trigonal CoRe2O8 in P-3, #147, neutral Re vacancy, supercell of 33 atoms | TM | electronic DOS in a window of about ±0.4 eV centered on the Fermi energy 0.216 states/eV per atom | spin polarization around the Fermi energy -67.50 % | total spin magnetic moment of the cell 10 μ_B | largest local spin magnetic moment μ_spin 2.696 μ_B
trigonal SnSi3 in P3m1, #156, neutral Sn vacancy (site 1 of 3), supercell of 36 atoms | LDA | electronic DOS in a window of about ±0.4 eV centered on the Fermi energy 0.204 states/eV per atom
tetragonal Ca2Pt4AgGa3 in P-4m2, #115, neutral Pt vacancy (site 1 of 3), supercell of 30 atoms | r2SCAN | electronic DOS in a window of about ±0.4 eV centered on the Fermi energy 0.372 states/eV per atom
trigonal Ti3ZnCN in P-3m1, #164, Se at the C position, 1 out of 8 | GAM | electronic DOS in a window of about ±0.4 eV centered on the Fermi energy 0.492 states/eV per atom
tetragonal La2CoZnBi in P4/mmm, #123 | MS-PBEl | electronic DOS in a window of about ±0.4 eV centered on the Fermi energy 0.419 states/eV per atom
trigonal Ta3WCo8 in P3m1, #156, Ti at the Ta position (next to 12 Co, 1 Ta and 3 W), 1 out of 9 | r2SCAN | electronic DOS in a window of about ±0.4 eV centered on the Fermi energy 1.372 states/eV per atom
monoclinic HfNb2TiO8 in Pm, #6 | mBEEF | electronic DOS in a window of about ±0.4 eV centered on the Fermi energy 0.237 states/eV per atom
WCr4Al in F-43m, neutral He interstitial, 24-atom cell | SCAN+rVV10 | electronic DOS in a window of about ±0.4 eV centered on the Fermi energy 0.630 states/eV per atom